DFT results

Crystal; Space group; Case; Theory; Remark; Result
cyclo[CH(SiCl3)CHCHCHCH] on the Mo/Si-terminated tetragonal MoSi2(110) surface; -; -; optB88-vdW//rev-vdW-DF2; "the same calculation in rev-vdW-DF2 missed its lab check; some starts fell apart, so it may be short-lived"; "adsorption energy ΔE_ads (exothermic negative) -1.77 eV; energy of formation from HCl(g), SiH4(g), CH4(g) and H2(g) 1.55 eV"
fluorine substituting for oxygen in amorphous indium gallium zinc oxide (In:Ga:Zn = 10:1:1); -; -; DD-PBE0; "a learned potential made the glass; not checked against measurements; the sites that gave a value needn't be typical; some of the neutral vacancies are shallow in r2SCAN, and may ionise in a larger cell"; standard deviation over sites of the Fermi level, counted upwards from the conduction band minimum, at which the ion takes two electrons and parts into a neutral O vacancy and a distant ion (charge +1) 0.30 eV
amorphous Ga-Zn oxide (Ga:Zn = 1:2); -; "Ga atom (bonded to 5 O; 3.56 Å from the defect) at interstitial H (charge -1; as a hydroxyl; nearest metals Ga at 2.3 Å, Zn at 2.4 Å, Zn at 2.6 Å, Zn at 2.7 Å and Zn at 3.0 Å)"; HSE06 on r2SCAN geometries; "such values missed their lab check; a learned potential made the glass; metals trap two of the electrons, and in HSE06 such forms are almost never as stable as charge +1; includes a lasting rearrangement of the glass"; C_Q(⁷¹Ga) -26.0 MHz
H2 adsorbed on Ni-terminated δ-Ni2Si(100) (axes b < a < c) precovered with 5.7 Cl per nm²; -; 1.05 nm² cell; rev-vdW-DF2; -; "adsorbate net charge from Bader charge analysis 0.01 e; change in work function due to adsorption -0.23 eV; top harmonic vibrational frequency of the adsorbed species 3064 cm⁻¹"
amorphous In-Ga-Zn oxide (In:Ga:Zn = 3:1:2); -; "O atom (neighbours Zn at 2.05 Å (which has 4 O), In at 2.08 Å (5 O), In at 2.13 Å (5 O), Zn at 2.21 Å (4 O); 2.48 Å from the defect) at an O vacancy (charge +2; the missing O was bonded to 2 In and 1 Zn; nearest metals Zn at 2.2 Å, In at 2.3 Å, In at 2.4 Å, Zn at 2.7 Å and In at 3.0 Å)"; r2SCAN; "not checked against measurements; a learned potential made the glass; includes a lasting rearrangement of the glass; without the cell's charged background, about 0.2 eV higher per unit of positive charge; with the core hole its sign may differ"; "O 1s BE shift (initial state only) vs. mean O BE of the defect-free film 0.29 eV; ΔE_B(O 1s, initial state) with respect to the same site in the defect-free cell 0.71 eV"
wurtzite BeO; P63mc; F on O's site, net spin 1 μB at charge -2 and 0 μB at charge -3, in a metastable form at charge -2; HSE06; "it has rearranged away from the named sites; one charge is never the lowest (negative U)"; "transition level ε(2-/3-) measured from the VBM 8.23 eV; transition level ε(2-/3-) measured down from the CBM 1.33 eV"
fluorinated anatase TiO2(101), with 5.2 terminal F and 5.2 bridging F per nm²; -; "surface Ti atom (bonded to 2 F and 4 O, and to O of the adsorbate; 1.4 Å below the adsorbate-free surface's top heavy atom) beside intact adsorbed iPrOH, at a coverage of 0.86/nm²"; r2SCAN on r2SCAN+rVV10 geometries; less sure, as electrons probably drifted into a level that the hole pulls down; Bader charge of Ti with the core hole (hole charge included) 2.17 e
4H-SiC; P63mc; Al on Si's site next to B on C's site, 4H polytype, charge -1, spin 1/2, on the hexagonal site of Si and the quasi-cubic site of C, about Cs symmetry, nucleus: C with 3 Si at 1.85 to 1.86 Å and 1 Al at 1.96 Å, 3.27 Å from the atom with the most spin, mean of 2 alike; HSE06; -; "A_iso(¹³C) 11.4 MHz; dipolar ¹³C hyperfine coupling constant T (A∥ = a_iso + 2T) 4.74 MHz; spin-up minus spin-down electron count in the atom's Voronoi cell 0.042 electrons; s-projected spin magnetization within the atom's PAW sphere 0.003 electrons; N_p↑ − N_p↓ in the atom's PAW sphere 0.025 electrons"
amorphous indium gallium oxide with an atomic In:Ga ratio of 1:2; -; "Ga atom (bonded to 4 O; 3.28 Å from the defect) at an O vacancy with two H 3.5 and 4.1 Å away (charge 0; as two H on metals; the missing O was bonded to 1 In and 2 Ga; the metals nearest to the vacant site are Ga at 2.0 Å, In at 2.0 Å, Ga at 2.3 Å, In at 3.0 Å and In at 3.5 Å)"; LAK on r2SCAN geometries; "such values missed their lab check; a learned potential made the glass; the sign means little, as η is near 1"; C_Q(⁷¹Ga) 13.3 MHz
single H atom on a pristine freestanding 1H-MoS2 monolayer; -; -; RPBE-D3(0) on r2SCAN+rVV10 geometries; "r2SCAN+rVV10 missed the one such barrier measured; partly strain, at r2SCAN+rVV10's lattice constant"; "relative energy ΔE at the permeation TS (vs. free atom) 0.25 eV; relative energy at the transition state for passing through the sheet (reference ½ H2) 2.53 eV"
bixbyite In2O3; -; Mo_In-Zn_In pair, most favourable atomic arrangement for each defect charge; HSE06; not checked against measurements; "Ω_rel for q = +2 with E_F at the valence-band maximum -3.9 Å^3; relaxation volume at charge +2, Fermi level at the bottom of the conduction band 8.0 Å^3; minimum dE_f/dε over defect orientations for biaxial tensile strain in the (001) plane, q = +2, E_F at the VBM 12 meV/%; largest (most positive) strain derivative of the formation energy among defect orientations, (001) biaxial tension, charge state +2, Fermi level at the valence band maximum 65 meV/%; strain sensitivity of the defect formation energy under [110] uniaxial tensile stress, signed minimum over orientations (q = +2, Fermi level at VBM) -18 meV/%; strain coefficient of the formation energy (tension positive) for uniaxial loading along [110] with free lateral relaxation, most positive over orientations, charge +2, Fermi level at E_V 33 meV/%"
bare AlN(10-10); -; "C atom (in C12H10Co2O6; bonded to O and Co, and to N of the surface; one of 2 alike) of reacted dicobalt hexacarbonyl tert-butylacetylene (rearranged), coverage 0.59 per nm²"; PBEsol ΔSCF on r2SCAN+rVV10 geometries; "its lab check passed, but had no case like this; other products may be lower; less sure, as electrons probably drifted into a level that the hole pulls down"; E_B(C 1s) (adsorbate-free surface E_vac = 0, calibrated to one experimental line) 292.05 eV